DFT results

1. tetragonal CsKCuBrCl6 in I-4m2: DFT (PBEsol) Γ-point frequency of the computational cell's topmost phonon branch 370.2 cm⁻¹
2. tetragonal Rb2SnBrCl5 in I4mm: DFT (PBEsol) Γ-point frequency of the computational cell's topmost phonon branch 295.9 cm⁻¹, ΔE_mix vs. Fm-3m Rb2SnBr6 and Fm-3m Rb2SnCl6 2.701 meV per atom
3. Pb2Ge8Se3STe6 in Cm: PET-OMAD-S (machine-learned potential) Γ-point frequency of the computational cell's topmost phonon branch 230.3 cm⁻¹, ΔE_mix vs. Cm PbGe4S2Te3 and Cm PbGe4Se2Te3 1.361 meV per atom
4. tetragonal KAu2AsO4 in I-42m: SevenNet-0 (machine-learned potential) Γ-point frequency of the computational cell's topmost phonon branch 642.9 cm⁻¹
5. Ta3TiSi4 in Cmc21: PET-OMAD-S (machine-learned potential) Γ-point frequency of the computational cell's topmost phonon branch 469.7 cm⁻¹, ΔE_mix vs. Pnma TiSi and Pnma TaSi -10.96 meV per atom
6. tetragonal Ca2TiGeO6 in I4/m: rigid-ion Morse (force field) Γ-point frequency of the computational cell's topmost phonon branch 937.8 cm⁻¹
7. Pb4CdTe2S3 in Immm: MACE-MPA-0 (machine-learned potential) Γ-point frequency of the computational cell's topmost phonon branch 251.0 cm⁻¹
8. tetragonal HfTiGa4Al6 in I-42m: PET-OMAD-S (machine-learned potential) Γ-point frequency of the computational cell's topmost phonon branch 339.4 cm⁻¹
9. orthorhombic SnSiO3 in Cmcm: MACE-MPA-0+D3(BJ) (machine-learned potential) Γ-point frequency of the computational cell's topmost phonon branch 736.8 cm⁻¹
10. orthorhombic SnGe5C2 in Pmm2: PET-OMat-S (machine-learned potential) Γ-point frequency of the computational cell's topmost phonon branch 880.0 cm⁻¹
11. orthorhombic Sn3GeS4Se4 in P222: PET-MAD-S 1.6+D3(BJ) (machine-learned potential) Γ-point frequency of the computational cell's topmost phonon branch 390.9 cm⁻¹, ΔE_mix vs. Pccm SnSSe and Pccm GeSSe 7.735 meV per atom
12. monoclinic CdHgZn2TeSe3 in Pm: DFT (PBEsol) Γ-point frequency of the computational cell's topmost phonon branch 198.4 cm⁻¹, ΔE_mix vs. Pm CdHgZn2Te4 and Pm CdHgZn2Se4 20.98 meV per atom
13. tetragonal TaTi5In2 in I4/mmm: PET-OMAD-S (machine-learned potential) Γ-point frequency of the computational cell's topmost phonon branch 231.1 cm⁻¹, ΔE_mix vs. P4/mmm Ti3In and P4/mmm Ta3In -46.31 meV per atom
14. Zn2Sn2SiGeO10 in C2: SevenNet-0 (machine-learned potential) Γ-point frequency of the computational cell's topmost phonon branch 895.0 cm⁻¹, ΔE_mix vs. C2/c ZnSnGeO5 and C2/c ZnSnSiO5 3.471 meV per atom
15. tetragonal Ce2Pt5RhB2 in I4/mmm: SevenNet-0 (machine-learned potential) Γ-point frequency of the computational cell's topmost phonon branch 480.5 cm⁻¹
16. rhombohedral K4ZnAs2 in R-3m: DFT (PBEsol) Γ-point frequency of the computational cell's topmost phonon branch 324.0 cm⁻¹
17. tetragonal Sr4Ru2CoNiSi4 in I-42m: PET-OMat-S (machine-learned potential) Γ-point frequency of the computational cell's topmost phonon branch 414.4 cm⁻¹, ΔE_mix vs. P-4m2 Sr2RuCoSi2 and P-4m2 Sr2RuNiSi2 -2.935 meV per atom
18. hexagonal BaAlGaO4 in P6_3: DFT (PBEsol) Γ-point frequency of the computational cell's topmost phonon branch 922.9 cm⁻¹
19. orthorhombic K4Au4Se7S in Imm2: MACE-MPA-0 (machine-learned potential) Γ-point frequency of the computational cell's topmost phonon branch 285.2 cm⁻¹, ΔE_mix vs. P4/mbm KAuSe2 and P4/mbm KAuS2 0.057 meV per atom
20. TaNb3Pd8 in Immm: PET-OMAD-S (machine-learned potential) Γ-point frequency of the computational cell's topmost phonon branch 215.2 cm⁻¹
21. Al4Ga2PN5 in C2: PET-OMAD-S (machine-learned potential) Γ-point frequency of the computational cell's topmost phonon branch 682.6 cm⁻¹
22. monoclinic As2OSeS in C2/m: SevenNet-0+D3(BJ) (machine-learned potential) Γ-point frequency of the computational cell's topmost phonon branch 610.8 cm⁻¹
23. Ta4RuRh3Ga2Al2 in Imm2: SevenNet-l3i5 (machine-learned potential) Γ-point frequency of the computational cell's topmost phonon branch 330.6 cm⁻¹, ΔE_mix vs. P-6m2 Ta2Rh2GaAl and P-6m2 Ta2Ru2GaAl 1.925 meV per atom
24. monoclinic PbCd2Sn2Te5 in Cm: PET-OMat-S (machine-learned potential) Γ-point frequency of the computational cell's topmost phonon branch 108.3 cm⁻¹
25. monoclinic NaAuCo2O4 in C2/m: PET-OMAD-S (machine-learned potential) Γ-point frequency of the computational cell's topmost phonon branch 646.2 cm⁻¹
26. orthorhombic Zr2Ti3Al3 in F222: EAM (force field) Γ-point frequency of the computational cell's topmost phonon branch 260.2 cm⁻¹, ΔE_mix vs. Fmmm Ti5Al3 and Fmmm Zr5Al3 -31.10 meV per atom
27. tetragonal Ca3ZnIn4N4 in I4mm: PET-OMAD-S (machine-learned potential) Γ-point frequency of the computational cell's topmost phonon branch 647.1 cm⁻¹
28. orthorhombic CuBSTe in I2_12_12_1: PET-OMat-S (machine-learned potential) Γ-point frequency of the computational cell's topmost phonon branch 602.3 cm⁻¹
29. Ba2LaRuS2O4 in I4/mmm: SevenNet-l3i5 (machine-learned potential) (remark: not the ground state) Γ-point frequency of the computational cell's topmost phonon branch 595.1 cm⁻¹
30. K2NaLiPbO4 in Cm: SevenNet-l3i5 (machine-learned potential) Γ-point frequency of the computational cell's topmost phonon branch 652.9 cm⁻¹
31. monoclinic Mo3Si4Ge2 in C2: DFT (PBEsol) Γ-point frequency of the computational cell's topmost phonon branch 400.6 cm⁻¹, ΔE_mix vs. P6222 MoSi2 and P6222 MoGe2 23.08 meV per atom
32. AgCu2Al3In in Amm2: PET-OMat-S (machine-learned potential) Γ-point frequency of the computational cell's topmost phonon branch 278.0 cm⁻¹